DFT results

compound	symmetry	method	compression modulus [GPa]
Sc₂SiAs	Cmcm, No. 63	DFT (r2SCAN)	95
CaAl₂Si₆O₁₆	P1, No. 1	DFT (r2SCAN)	63
Rb4In2Te5	P-1	r²SCAN+rVV10	15
Cs3Ca2F7	I4/mmm	r²SCAN+rVV10	47
Na₅Ru₁₉P₁₂	P6̄2m, No. 189	DFT (r2SCAN)	190
lautite (CuAsS)	-	DFT (PBEsol)	80
Ti₅VRh₆	Immm, No. 71	DFT (LDA)	232
HgCd₃	P6₃/mmc, No. 194	r²SCAN+rVV10	55